Calculations on the gas-phase dissociation Cu(acac)(C2H4)⁺ → Cu(C2H4) + acac⁺ (rearranged) (acac: acetylacetonato) with ωB97M-V//ωB97X-D3(BJ) (remark: not checked against measurements) yield a dissociation energy at 0 K of 5.28 eV. With r²SCAN + spin-orbit coupling + Boltzmann transport with a constant mean free path, we obtain for orthorhombic Y₂Al [Pnma, no. 62] (after r2SCAN structural relaxation, unit cell with b < a < c) (remark: the same calculation in r2SCAN missed its lab check) an apparent carrier density from the size of the mean Hall coefficient at 295 K of 3.40 ×10²² cm⁻³ and a Hall mobility at 295 K per nm of mean free path of 0.727 cm²/(V s). Calculations on a threefold-coordinated Si with a dangling bond and three Si neighbours near the interface of SiO₂ with Si₀.₇₅Ge₀.₂₅(001) pseudomorphically strained to Si (0.8 Å into the Si0.75Ge0.25 from interface 2, total charge 0, reaction: Si• + H2O → Si-OH + H) with LC-ωPBE (remark: one path at one site in one model; the bonds that change differ from those named; the released atom ends up bonded, not free; not checked against measurements) yield a reverse barrier of 1.04 eV. With r2SCAN, we obtain for an O atom (bonded to 2 Ga and 1 Zn at 1.83 to 2.04 Å) in a-InGaZnO₄ at a low density of 5.24 g/cm³ (no defects, quench #6) (remark: such values missed their lab check; a learned potential made the glass) a quadrupole coupling C_Q of ¹⁷O of 5.17 MHz and a field-gradient asymmetry η of 0.69. With PBEsol on HSE06 geometries, we obtain for interstitial H (charge -1; 2.3 Å into the amorphous SiO2 from the SiO2/HfO2 interface nearest the channel's lower face; nearest its centre are H at 0.0 Å, H at 0.7 Å and O at 2.6 Å) in a stack of HfO2/SiO2 on Si(110) (remark: atoms' shifts narrowly missed their lab check; one small model of the interface; a bond of the stack has broken) an initial-state Hf 4f binding-energy shift caused by the defect (one atom 3.6 Å from the defect's centre) of -0.03 eV, an initial-state Si 2p binding-energy shift caused by the defect (one atom 3.7 Å from the defect's centre) of -0.06 eV, an initial-state Hf 4f binding-energy shift caused by the defect (one atom 3.8 Å from the defect's centre) of -0.03 eV, an initial-state O 1s binding-energy shift caused by the defect (one atom 3.8 Å from the defect's centre, the lower in value of 2 sorts there) of -0.14 eV, an initial-state O 1s binding-energy shift caused by the defect (one atom 3.8 Å from the defect's centre, the higher in value of 2 sorts there) of -0.05 eV and an initial-state Si 2p binding-energy shift caused by the defect (one atom 3.8 Å from the defect's centre) of -0.98 eV. Calculations on P on O's site in HfZrO4 [P21] (an ordered alloy, on the 2a site with 2 Zr + 1 Hf + 1 O neighbours at a mean 2.21 Å) with DD-RSH-CAM yield a distance from the P atom to its nearest neighbour, O (charge +5) of 1.58 Å, a displacement of the P atom from the lattice site (charge +5) of 1.46 Å, a distance from the P atom to its nearest neighbour, O (charge +3) of 1.63 Å, a displacement of the P atom from the lattice site (charge +3) of 1.16 Å, a distance from the P atom to its nearest neighbour, O (charge +1) of 1.71 Å and a displacement of the P atom from the lattice site (charge +1) of 0.78 Å. With r2SCAN, we obtain for the bcc Mo(110) / 9 atomic planes of O-terminated monoclinic MoO2(010) / hcp Ru(0001) junction (listed from the bottom up, matched at 23:6:27 surface cells, strained by up to 4%, each crystal's close-packed rows turned from the last one's by 5° then 24°) (remark: this method missed its lab check; an idealized interface; a layer is distorted or partly rebuilt; a lower structure may exist) a work of adhesion (between the lower Mo and the MoO2) of 2.58 J/m² and a work of adhesion (between the MoO2 and the upper Ru) of 1.48 J/m². Calculations on a short-circuited thin-film capacitor of (001)-oriented P4mm KNbO₃ contacted by the RuO₂ planes of two SrRuO₃(001) electrodes (17 cation planes thick, ending in KO, cubic perovskite SrRuO3 strained to fit the film, abrupt single-domain model, planes counted from the interface that the polarization points away from) with r²SCAN+rVV10 (remark: not checked against measurements) yield a mean cation Bader charge in cation plane 1 of 0.84 e, a mean cation Bader charge in cation plane 2 of 2.85 e, a mean cation Bader charge in cation plane 3 of 0.83 e, a mean cation Bader charge in cation plane 4 of 2.86 e, a mean cation Bader charge in cation plane 5 of 0.83 e and a mean cation Bader charge in cation plane 6 of 2.86 e. With r²SCAN + spin-orbit coupling + Boltzmann transport with a constant mean free path, we obtain for B19′ ZrCu (r2SCAN-relaxed structure, a < b < c) (remark: not checked against measurements; the lattice has imaginary phonons at 295 K in one or more functionals) a transverse orbital magnetoresistance Δρ/ρ (averaged over three axes, with field times mean free path at 100 T nm) of 1.4 %, a transverse orbital magnetoresistance Δρ/ρ (averaged over three axes, with field times mean free path at 1000 T nm) of 38 %, a longitudinal orbital magnetoresistance Δρ/ρ (averaged over three axes, with field times mean free path at 100 T nm) of 0.50 % and a longitudinal orbital magnetoresistance Δρ/ρ (averaged over three axes, with field times mean free path at 1000 T nm) of 11 %. Calculations on L10 TiAl(111) with one adsorbed H atom per cell (A = 111 Å² per surface cell) with r2SCAN (remark: not checked against measurements) yield a fraction of reflected electrons that keep their in-plane wavevector of 0.81 and a fraction of electrons reflected into another band of 0.04. With LAK, we obtain for Cl_N in TiN(111)/o-Hf₀.₅Zr₀.₅O₂/TiN(111) (O excess of 5.6 nm⁻²) (0.9 Å deep in the electrode from interface 1, site with 6 Ti nearest neighbours, areal density 6.3×10¹³ cm⁻²) (remark: one site in one model; the oxide holds a little charge at the Fermi level; only its sign was checked against measurements) a shift of the electron barrier (positive if the effective work function rises) of 0.08 eV. With PBEsol on r²SCAN geometries, we obtain for vacancy-mediated Al diffusion in trigonal Nb₂N [P3̄1m, no. 162] (Nb-site species + V_Nb pair, chemical-potential range cut off by elemental precipitation or spontaneous vacancies, stability against other compounds not imposed) (remark: the same calculation in r2SCAN missed its lab check; diffusion in real samples may be far faster) an activation energy of diffusion with equilibrium vacancies (Nb-rich) of 6.18 eV and an activation energy of diffusion with equilibrium vacancies (N-rich) of 4.57 eV. With B3LYP-D4/C-PCM with no outer waters, we obtain for the [Ga(NH₂OH)₂(H₂O)₄]³⁺ complex in water (octahedral, singlet, ligand bound by 2 O on N, protonated at amine N ×2; ligand, in any protonation state: hydroxylamine) a highest harmonic wavenumber of 3793 cm-1. Calculations on HCOO/Mo(110) (in-plane cell area 1.12 nm²) with rev-vdW-DF2 yield a work function (7.1 per nm²) of 3.35 eV, a mean Bader charge per adsorbate (7.1 per nm²) of -0.66 e, a work function (8.0 per nm²) of 4.12 eV, a mean Bader charge per adsorbate (8.0 per nm²) of -0.66 e, a work function (10.7 per nm²) of 5.68 eV and a mean Bader charge per adsorbate (10.7 per nm²) of -0.70 e. Calculations on the rock-salt phase of GaN containing 4.17 at.% Be (cation basis) and 4.17 at.% O (anion basis) (zero pressure, one Ga₄₆Be₂N₄₆O₂ SQS) with PBEsol (remark: not checked against measurements) yield a lattice constant a of 4.217 Å. With r²SCAN-D4//ωB97X-D3(BJ), we obtain for the SeCl + NH₂ dissociation channel of the isolated SeCl(NH₂) molecule (remark: not checked against measurements) a bond dissociation energy at 0 K of 2.49 eV. With r²SCAN+rVV10, we obtain for a free-standing (111) film of 8 cation layers cut from polar orthorhombic (Pca21) HfO2 (polar axis c, with 1 × (OH⁻ added on the positive face and H⁺ added on the negative face) per 45 Å² cell) (remark: not checked against measurements; sensitive to the arrangement of H; the k-mesh can miss a band edge) an electron affinity (from the bulk band edge, polarization's positive face) of 2.15 eV and an electron affinity (from the bulk band edge, polarization's negative face) of 1.45 eV. With ωB97M-V//ωB97X-D3(BJ), we obtain for the gas-phase dissociative electron attachment e⁻ + TiMeF3 → TiF3 + CH3⁻ (remark: not checked against measurements) a thermochemical threshold energy at 0 K of 2.33 eV. Calculations on the HCl/wz-ZnO(101̄0) adsorption system (6.0 molecules nm⁻², initially bare surface) (surface area of 1.34 nm² per cell) with rev-vdW-DF2//r²SCAN+rVV10 yield a shift of the vacuum level from the unmodified surface (against the potential deep in the slab) of 1.28 eV. Calculations on layered hexagonal GaN (layers constrained to be planar) co-doped with 4.17% Mg on the cation sublattice and 4.17% O on the anion sublattice (zero pressure, one Ga₄₆Mg₂N₄₆O₂ SQS) with r²SCAN+rVV10 yield an effective coordination number of O of 3.1 and a mean bond length of O of 1.932 Å. Calculations on the gas-phase reaction Hf(NMe2)4 → HfH(NMe2)3 + MeN=CH2 with transition-state theory on r²SCAN-D4//PBE0-D3(BJ) (remark: not checked against measurements; the saddle lies below the separated products) yield a log10 of the high-pressure rate constant in s⁻¹ (200 °C) of -6.6, a log10 of the high-pressure rate constant in s⁻¹ (300 °C) of -3.2 and a log10 of the high-pressure rate constant in s⁻¹ (400 °C) of -0.8. With r²SCAN+rVV10, we obtain for rs-AlN with 8.33 cation% Zn and 8.33 cation% Hf (zero pressure, one Al₄₀Zn₄Hf₄N₄₈ SQS) (remark: this method missed its lab check) an energy relative to the wurtzite phase of 285.4 meV per formula unit. With r²SCAN+rVV10, we obtain for WCl5 adsorbed on a full inhibitor layer of aniline (bound by aniline → C6H6N* + ½ H2; 2.0 per nm²), less one molecule per cell, on bare W(110) surface (A = 1.48 nm² per cell) (remark: not checked against measurements) a molecular adsorption energy (negative if bound) of -6.57 eV. With r2SCAN, we obtain for the H-P pair (Hᵢ–P_{Ge}) in diamond-cubic Ge (defect charge 0, lattice constants taken from experiment) (remark: such values missed their lab check; one k-point can split like atoms by about 0.3 eV) an initial-state Ge 2p binding-energy shift from the perfect crystal (one atom 0.8 Å from the defect's centre) of -0.48 eV, an initial-state Ge 2p binding-energy shift from the perfect crystal (mean over 3 atoms 2.6 Å from the defect's centre) of -0.14 eV, an initial-state Ge 2p binding-energy shift from the perfect crystal (mean over 3 atoms 3.9 Å from the defect's centre) of 0.27 eV, an initial-state Ge 2p binding-energy shift from the perfect crystal (mean over 3 atoms 4.1 Å from the defect's centre) of -0.11 eV, an initial-state Ge 2p binding-energy shift from the perfect crystal (one atom 4.6 Å from the defect's centre) of 0.07 eV and an initial-state Ge 2p binding-energy shift from the perfect crystal (mean over 3 atoms 4.7 Å from the defect's centre) of -0.03 eV.